Simulation summary

H<sub>2</sub>O + Al(OH)<sub>2</sub>(NHAlF(OH)(H<sub>2</sub>O))(H<sub>2</sub>O) = Al(OH)<sub>2</sub>(NH<sub>2</sub>)(H<sub>2</sub>O) + AlF(OH)<sub>2</sub>(H<sub>2</sub>O) (aqueous, left to right), undissociated solutes at 1 mol L⁻¹ in pure water, no explicit solvent molecules | LC-ωPBE-D3(BJ)/SMD//B3LYP-D4 (remark: checked against only a few measurements) | ΔG of reaction (25 °C) -27.3 kJ/mol
reaction Si(CH<sub>3</sub>)<sub>2</sub>(CH<sub>2</sub>Cl)(OSiH<sub>3</sub>) + H<sub>3</sub>PO<sub>4</sub> → Si(CH<sub>3</sub>)<sub>2</sub>(CH<sub>2</sub>Cl)(OP(O)(OH)<sub>2</sub>) + SiH<sub>3</sub>(OH) in aqueous solution, undissociated solutes at 1 mol L⁻¹ in pure water, no explicit solvent molecules | ωB97M-V/SMD//B3LYP-D4 (remark: checked against only a few measurements) | ΔG of reaction (25 °C) 3.7 kJ/mol | electronic reaction energy ΔE -0.3 kJ/mol
aqueous reaction HF + C6H8O3Si (SMILES O[Si](O)(O)c1ccccc1) → SiF(OH)3 + C6H6 (SMILES c1ccccc1), undissociated solutes at 1 mol L⁻¹ in pure water, no explicit solvent molecules | DLPNO-CCSD(T)/CBS//B3LYP-D4 plus ωB97M-V/SMD solvation (remark: checked against only a few measurements; the continuum hydrates HF too weakly) | ΔG of reaction (25 °C) -144.8 kJ/mol
aqueous reaction H5FO9Si6 (SMILES F[Si]12O[SiH]3O[SiH]4O[SiH](O3)O[SiH](O[SiH](O4)O1)O2) + H3PO4 → H8FO13PSi6 (SMILES O=P(O)(O)O[Si]1(F)O[SiH]2O[SiH]3O[SiH](O)O[SiH](O3)O[SiH](O2)O1), undissociated solutes at 1 mol L⁻¹ in pure water, no explicit solvent molecules | LC-ωPBE-D3(BJ)/SMD//B3LYP-D4 (remark: checked against only a few measurements) | ΔG of reaction (25 °C) 24.2 kJ/mol
aqueous reaction with reactants CH<sub>3</sub>C(O)OOH and Si(OH)<sub>3</sub>(SiF<sub>3</sub>) and products CH<sub>3</sub>COOH and Si(OH)<sub>3</sub>(OSiF<sub>3</sub>), undissociated solutes at 1 mol L⁻¹ in pure water, no explicit solvent molecules | r2SCAN-D4/SMD//B3LYP-D4 (remark: checked against only a few measurements) | ΔG of reaction (25 °C) -569.5 kJ/mol
aqueous reaction with reactants SiHF(SiH<sub>3</sub>)<sub>2</sub> and HOCl and products HCl and SiF(OH)(SiH<sub>3</sub>)<sub>2</sub>, undissociated solutes at 1 mol L⁻¹ in pure water, no explicit solvent molecules | ωB97M-V/SMD//B3LYP-D4 (remark: checked against only a few measurements) | ΔG of reaction (25 °C) -347.8 kJ/mol | electronic reaction energy ΔE -355.6 kJ/mol
H3PO4(aq) + AlCl2(SbH2)(H2O)(aq) → P(O)(OH)2(OAlCl2(H2O))(aq) + SbH3(aq), solutes in molecular (undissociated) form, 1 M in pure water, implicit solvation only | DLPNO-CCSD(T)/CBS//B3LYP-D4 plus ωB97M-V/SMD solvation (remark: checked against only a few measurements) | ΔG of reaction (25 °C) -112.7 kJ/mol
the aqueous reaction Si(NH2)(NHSiH3)3 + H2O2 → SiH3(NH2) + Si(NH2)(OOH)(NHSiH3)2, undissociated molecules at 1 mol/L in pure water, no explicit solvent | ωB97M-V/C-PCM//B3LYP-D4 (remark: checked against only a few measurements) | ΔG of reaction (25 °C) -27.8 kJ/mol
the aqueous reaction S(O)2(OH)(OOH) + SiH4 → H2SO4 + SiH3(OH), undissociated molecules at 1 mol/L in pure water, no explicit solvent | DLPNO-CCSD(T)/CBS//B3LYP-D4 plus ωB97M-V/SMD solvation (remark: checked against only a few measurements) | ΔG of reaction (25 °C) -444.8 kJ/mol
the aqueous reaction S(O)2(OH)(OOH) + SiH(OH)2(SiH3) → H2SO4 + Si(OH)3(SiH3), undissociated molecules at 1 mol/L in pure water, no explicit solvent | ωB97M-V/SMD//B3LYP-D4 (remark: checked against only a few measurements) | ΔG of reaction (25 °C) -470.8 kJ/mol | electronic reaction energy ΔE -478.5 kJ/mol
aqueous reaction with reactants H<sub>2</sub>O and Ti(OH)<sub>3</sub>(OSiF<sub>3</sub>) and products SiF<sub>3</sub>(OH) and Ti(OH)<sub>4</sub>, undissociated solutes at 1 mol L⁻¹ in pure water, no explicit solvent molecules | ωB97M-V/SMD//B3LYP-D4 (remark: checked against only a few measurements) | ΔG of reaction (25 °C) 16.9 kJ/mol | electronic reaction energy ΔE 37.0 kJ/mol
the aqueous reaction HF + Ti(OH)(OSiH3)3 → SiH3(OH) + TiF(OH)(OSiH3)2, undissociated molecules at 1 mol/L in pure water, no explicit solvent | r2SCAN-D4/SMD//B3LYP-D4 (remark: checked against only a few measurements; the continuum hydrates HF too weakly) | ΔG of reaction (25 °C) -32.3 kJ/mol
the aqueous reaction H3PO4 + Cd(OH)(SeH)(H2O)2 → P(O)(OH)2(OCd(OH)(H2O)2) + SeH2, undissociated molecules at 1 mol/L in pure water, no explicit solvent | LC-ωPBE-D3(BJ)/SMD//B3LYP-D4 (remark: checked against only a few measurements) | ΔG of reaction (25 °C) 2.9 kJ/mol